Calculated properties

Im-3m Mo(111) on P-3m1 BaMg2As2(0001) | r2SCAN+rVV10 | shortest nearest-neighbor distance across the interface: 2.66 Å | interface dipole: 1.09 eV
Nb2B3 (010) [Cmcm]/SiO2 (110) [I-42d] | r2SCAN+rVV10 | shortest nearest-neighbor distance across the interface: 1.99 Å
Mg (0001) [P63/mmc]/Sb2Se3 (100) [Pnma] | r2SCAN+rVV10 | shortest nearest-neighbor distance across the interface: 2.54 Å | interface dipole: -0.589 eV
La (0001) [P63/mmc]/Lu2SiO5 (10-1) [C2/c] | r2SCAN+rVV10 | shortest nearest-neighbor distance across the interface: 2.43 Å | interface dipole: 0.0873 eV
V3B2 (100) [P4/mbm]/PdSe (001) [P42/mbc] | r2SCAN+rVV10 | shortest nearest-neighbor distance across the interface: 2.03 Å | interface dipole: -1.46 eV
Fm-3m Au(110) on F-43m InP(110) | r2SCAN+rVV10 | shortest nearest-neighbor distance across the interface: 2.34 Å | interface dipole: 0.411 eV
ScGe2 (021) [Cmcm]/InGaZnO4 (11-20) [R3m] | r2SCAN+rVV10 | shortest nearest-neighbor distance across the interface: 1.95 Å | interface dipole: 0.475 eV
AuSn4 (110) [Ccce]/SiC2N4 (100) [Pn-3m], coincidence cell 2 | r2SCAN+rVV10 | shortest nearest-neighbor distance across the interface: 2.24 Å
Im-3m Ta(110) on I4/mcm AgAuF4(100) | r2SCAN+rVV10 | shortest nearest-neighbor distance across the interface: 2.03 Å | interface dipole: -1.63 eV
Fm-3m TiN(100) on R-3m RbHoS2(10-14) | r2SCAN+rVV10 | shortest nearest-neighbor distance across the interface: 2.47 Å | interface dipole: 0.311 eV
SrAg5 (10-10) [P6/mmm]/SrSiO3 (11-1) [C2/c] | r2SCAN+rVV10 | shortest nearest-neighbor distance across the interface: 2.25 Å | interface dipole: 0.407 eV
Cs2PbCl6 (111) [Fm-3m]/ZnS (111)A [F-43m], coincidence cell 2 | r2SCAN+rVV10 | shortest nearest-neighbor distance across the interface: 2.11 Å
PrCd (100) [Pm-3m]/Ga2S3 (010) [Cc] | r2SCAN+rVV10 | shortest nearest-neighbor distance across the interface: 2.66 Å
Ge2ON2 (100) [Cmc21]/SiO2 (101) [P41212], coincidence cell 2 | r2SCAN+rVV10 | shortest nearest-neighbor distance across the interface: 1.61 Å
CaCO3 (10-14) [R-3c]/GaPO4 (0001) [P3121] | r2SCAN+rVV10 | shortest nearest-neighbor distance across the interface: 1.81 Å | interface dipole: -1.49 eV
RuO2 (101) [P42/mnm]/Ba2NF (10-14) [R-3m] | r2SCAN+rVV10 | shortest nearest-neighbor distance across the interface: 1.77 Å | interface dipole: 3.45 eV